DFT-HSE06 run on AlSbO4 (I41md), temperature: 300 finished: lattice thermal conductivity in its best direction at 300 K by the Boltzmann equation in HSE06 = 30.97 W/(m K), mean lattice thermal conductivity with one isotope of each element at 300 K by the Boltzmann equation in HSE06 = 28.43 W/(m K), share of the heat-carrying phonons' scattering that is by four-phonon collisions at 300 K by the Boltzmann equation in HSE06 = 2.0 %, free path beyond which half of the heat is carried at 300 K by the Boltzmann equation in HSE06 = 80.4 nm, lattice thermal conductivity along a at 300 K by the Boltzmann equation in HSE06 = 26.85 W/(m K), lattice thermal conductivity along b at 300 K by the Boltzmann equation in HSE06 = 26.85 W/(m K)
r2SCAN+rVV10 run on MoNS (No. 194) finished: bulk modulus = 87 GPa
DFT-r2SCAN run on CdMgNa2P2 (No. 156) finished: shear modulus = 32 GPa, Young's modulus = 78 GPa
DFT (LDA) run on (10-12)-oriented MoWU4 surface (No. 191) finished: surface energy = 2.57 J/m²
DFT-r2SCAN run on (310)-oriented Mg2LaLi surface (No. 216) finished: surface energy = 0.89 J/m²
r2SCAN+rVV10 run on Po3Se4 (No. 15) finished: bulk modulus = 32 GPa
r2SCAN+rVV10 run on RhIrSe3 (P21/c) finished: bulk modulus = 147 GPa
DFT-r2SCAN run on Ti3N3F2 (I4/mmm) finished: bulk modulus = 223 GPa
r2SCAN+U run on MoO2F (No. 87) (remark: the magnetic order is undecided) finished: net magnetic moment = 0.25 μB per atom
DFT-r2SCAN run on SnAu2Sb (No. 187) finished: net magnetic moment = 0.00 μB per atom
r2SCAN+U run on CoAl(BO3)2 (P2/c) finished: shear modulus = 157 GPa, Young's modulus = 385 GPa
DFT-r2SCAN run on ReAlO4 (No. 119) finished: bulk modulus = 207 GPa